Calculated properties

## MgSe$_2$O$_5$(110) (Pbcn, No. 60), terminated by O over Mg, from the bulk band edges
DFT-r2SCAN results
ionization potential: 6.54 eV

## Lu2Ti4O11 (C2/c), F on O's site, site 8f at 0.13 0.2 0.95, in the growth that favours it most
r2SCAN with HSE06 band edges results
remark: further charges may be stable
formation energy with Fermi level in mid gap: -1.01 eV

## indium molybdenum oxide (InMoO$_4$) (P-3m1, No. 164), (0001) slab, terminated by a half-occupied layer of In over O, from the bulk band edges
DFT-HSE06 results
ionization potential: 7.54 eV

## CuTe$_2$Br (P2$_1$/c, No. 14)
r2SCAN+rVV10 results
nearest neighbours (Cu–Br): 2.46 Å
nearest neighbours (Cu–Te): 2.52 Å

## YbPdIn$_2$ intermetallic (Cmcm, No. 63), dilute As solute
DFT-r2SCAN results
remark: it replaces In
heat of solution at saturation: 1.40 eV
change of volume: -6.4 Å³ per solute atom

## indium molybdenum oxide (In$_6$MoO$_{12}$) (R-3, No. 148), (10-11) slab, terminated by InO$_2$ over In
DFT-r2SCAN results
outer atoms move out from slab middle (In): -0.22 Å

## yttrium hydride (YH$_3$) (P6$_3$cm, No. 185), (11-20) slab, terminated by a half-occupied layer of H over 3 H, from the bulk band edges
DFT-r2SCAN results
electron affinity: 4.35 eV

## silver zinc indium selenide (AgZnInSe$_3$) (Cm, No. 8), Zn vacancy defect, in the growth that favours it most
r2SCAN+rVV10 with HSE06 band edges results
remark: further charges may be stable
formation energy with Fermi level at valence band top (charge -1): 1.29 eV
formation energy with Fermi level at valence band top (charge -2): 1.81 eV

## tetragonal PbTiO$_3$ (P4mm, No. 99), Pb self-interstitial
r2SCAN with HSE06 band edges results
remark: further charges may be stable
transition level above valence band (+1/0): 2.76 eV
transition level below conduction band (+1/0): 0.30 eV

## manganese scandium selenide (MnSc$_2$Se$_4$) (Fd-3m, No. 227), (110) slab, terminated by a half-occupied layer of Sc over Se
DFT-r2SCAN results
outer atoms move out from slab middle (Sc): -0.35 Å

## Sn$_3$SbF$_9$ (Pbcm, No. 57)
DFT-r2SCAN results
volume: 17.4 Å³ per atom

## Zn3WN4 (Pmn21), C on N's site, site 4b at 0.24 0.67 0.62
DFT-HSE06 results
transition level above valence band (+1/0): 0.39 eV
transition level below conduction band (+1/0): 3.45 eV
transition level above valence band (0/-1): 0.93 eV
transition level below conduction band (0/-1): 2.91 eV

## monoclinic Pt$_3$Si, neutral Pt vacancy defect, site 4g at 0 0.18 0, Pt-rich
DFT-r2SCAN results
unrelaxed formation energy: 1.40 eV
change of net moment: 0.0 μB

## yttrium manganese selenide (YMnSe$_3$) (Pnma, No. 62), (001) slab, terminated by Se over Y
DFT-r2SCAN results
outer atoms move out from slab middle (Se): 0.21 Å

## calcium scandium titanium oxide (CaSc$_2$TiO$_6$) (R3, No. 146), Sc-on-Ti antisite
r2SCAN with HSE06 band edges results
remark: further charges may be stable
emission width at 300 K (electron capture at charge 0): 0.71 eV

## CoP2 (P21/c), O on P's site, site 4e at 0.34 0.63 0.13
r2SCAN with HSE06 band edges results
emission width at 300 K (hole capture at charge 0): 0.21 eV